α-cristobalite SiO2(101) at a single-silanol coverage of 4.9 groups/nm², etch step (*O)3Ti(OH) + HF(g) + H2O(g) → (*O)3TiF + H2O(g) + H2O(g) (HF replacing OH, with H2O as the proton's relay; Ti in place of the reacting Si atom), 1.63 nm² supercell / RPBE//r2SCAN+rVV10 (remark: r2SCAN+rVV10 missed its lab check on barriers; a barrierless path may exist; a higher saddle may lie on the way; the saddle covers only a later part of the step) / reaction barrier relative to the initial structure of the pathway -0.07 eV / relative TS energy (separated reactants = 0) -0.89 eV / effective barrier (largest energy rise from an earlier to a later state along the pathway, including desorption) 0.65 eV
Si(100)-(2×1) surface with every surface dimer terminated by one H per atom, etch step (*Si)2(*SiH)SiF + H2O(g) → (*Si)(*SiH)SiF(OH) + *SiH (H2O breaking the Si-Si back bond), surface unit cell of 1.18 nm² / ωB97M-V//r2SCAN+rVV10 with a CCSD(T) cluster correction (remark: r2SCAN+rVV10 missed its lab check on barriers) / intrinsic barrier from the adsorbed state 1.66 eV / transition-state energy vs. reactants at infinite separation 1.31 eV / activation barrier in the reverse direction 1.70 eV / overall energy barrier (largest energy rise from any state to any later state) 1.66 eV
H-covered Si0.5Ge0.5(100)-(2×1) in which both atoms of every dimer carry one H each, reaction Ge-H* + SiHCl3 → Ge-SiHCl2* + HCl, 1.22 nm² surface unit cell / r2SCAN+rVV10 (remark: this method missed its lab check on barriers; one random arrangement of the alloy; other bonds change too) / transition-state energy relative to the adsorbed state 1.75 eV / E_TS − E(separated reactants) 1.44 eV